DFT results

According to r2SCAN, BaLaCuS3 (P21/m) has an electron effective mass of 0.61 m_e.
At the mTASK level, Al2SeSBr2 (Pm) (remark: doubtful) shows an electron effective mass of 0.48 m_e.
At the PBEsol+D3(BJ) level, PNBrCl (No. 8) (2:2 superlattice) (remark: doubtful) shows an electron effective mass of 3.19 m_e.
At the MS-PBEl level, powellite (CaMoO4) shows an electron effective mass of 2.78 m_e.
According to PBEsol, LiBa2CuO4 (No. 123) (remark: doubtful: the gap is so narrow that the bands may be inverted) has an electron effective mass of 1.39 m_e.
At the mBJ level, NaScS2 (No. 156) shows an electron effective mass of 1.03 m_e.
According to PBEsol, BaCaZrPbO6 (No. 12) (2:2 superlattice) has an electron effective mass of 0.51 m_e.
According to PBEsol, LaAlTeSe (No. 6) (1:1 superlattice) has an electron effective mass of 0.37 m_e.
At the mBJ level, ZnGa2Se4 (No. 111) shows an electron effective mass of 0.22 m_e.
According to HSE06, CsRhS2 (No. 166) has an electron effective mass of 0.39 m_e.
At the rSCAN level, Li3AgH4Se2S2 (No. 1) (1:1 superlattice) shows an electron effective mass of 0.41 m_e.
At the PBEsol level, wurtzite MgSe shows an electron effective mass of 0.19 m_e.